DFT results

Q: What does PBEsol give for Ti3FeIr2 (P4/mmm, No. 123)?
A: The formation energy per atom is -0.72 eV atom⁻¹.